DFT results

Within r2SCAN+rVV10//rev-vdW-DF2, the reaction RuH(PF3)2* → RuH(PF3)* + PF3* on Ru/Si-terminated CsCl-type RuSi(110) precovered with 12.3 Si per nm² (0.97 nm² cell) (remark: this method puts whole depositions too far uphill; the surface itself rearranges) is found to have a reaction energy (each species adsorbed separately) of 0.28 eV.
Within r2SCAN+rVV10//rev-vdW-DF2, RhCl(CO)₂(a) + BH₂(a) → Rh(CO)₂(a) + BH₂Cl(a) on a Rh(100) surface (remark: this method puts whole depositions too far uphill) is found to have a reaction energy (each species adsorbed separately) of 0.92 eV.